Computed values

| Formula | System | Functional | Remark | Result |
|---|---|---|---|---|
| Mo(110) with 0.9 F per nm² on its terrace | etch step *MoO2F + *F → MoO2F2(g) (the Mo is an adatom, and takes F from the terrace), 1.12 nm² cell | r2SCAN+rVV10 | - | Bader charge of the reacting F atom at the transition state -0.73 e |
| bare Co(0001) | etch step HF(g) → F (on 3 Co) + H (on 3 Co) (HF breaking its H-F bond), 0.84 nm² cell | r2SCAN+rVV10 | - | Bader charge of the reacting F atom at the transition state -0.66 e; Bader charge of the reacting H atom at the transition state 0.08 e |
| amorphous HfO2 with 6.7 F per nm² | ligand transfer F* + NbCl5 → Cl* + NbFCl4, which hands Cl to a top Hf atom (originally bonded to 5 F and 1 O), 1.19 nm² cell | r2SCAN+rVV10 | one patch of a glass that a learned potential made; the surface is metastable, as it has a lower form | Bader charge of the reacting F atom at the transition state -0.77 e; Bader charge of the reacting Nb atom at the transition state 2.53 e; Bader charge of the reacting Cl atom at the transition state -0.67 e |
| α-cristobalite SiO2(101) at a surface fluorine density of 4.9 nm⁻² | ligand transfer F* + Si(CH3)4 → CH3* + SiF(CH3)3, which hands CH3 to a top Si atom (originally bonded to 3 O and 1 F), surface unit cell of 1.63 nm² | r2SCAN+rVV10 | - | Bader charge of the reacting F atom at the transition state -0.88 e; Bader charge of the reacting C atom at the transition state -0.89 e |